First-principles data

InGa5AlSb7 (Cm) was studied in DFT-r2SCAN, where its a-axis length equals 31.32 Å, its unit-cell edge length b equals 4.385 Å and its unit-cell parameter c equals 6.195 Å.
A neutral phosphorus self-interstitial in Ga4Al2PAs5 (P1) (24-atom cell, from the pure elements) was studied in PET-MAD-S 1.6 (machine-learned potential), where its formation energy E_f equals 2.90 eV.
Ruthenium on the silicon site (site 1 of 3) in β′-Mg9Si5 (1 in 10) was studied in TM, where its substitution energy equals 2.18 eV.
Within DFT-PBEsol, BaPdSiGe2 (I4mm) is found to have a computed VBM–CBM gap of 0.00 eV.
Calcium on the sodium site in CsNaPH (P3m1) (1 in 9) was studied in DFT-HSE06, where its computed largest gap near EF equals 1.075 eV, its computed HOMO-LUMO gap equals 0.283 eV and its net spin magnetic moment per cell equals 1 Bohr magnetons.
Within DFT-HSE06, the (101) surface of rutile SnO2 (P42/mnm) (13.3 Å film) is found to have an ionization energy of 8.28 eV. Experiment gives SnO2 (P42/mnm) an ionisation energy of 8.6 eV.
Within evGW0@r²SCAN, phosphorus on the arsenic site in Ca2AlGeAs (P-1) (1 in 6) is found to have a computed largest gap near EF of 0.569 eV and a computed HOMO-LUMO gap of 0.569 eV.
The (11-20) surface of Mn2Fe5Co (P-6m2) (6.1 Å film) was studied in MACE-MPA-0 (machine-learned potential) (remark: doubtful), where its surface energy γ equals 2.65 J m-2.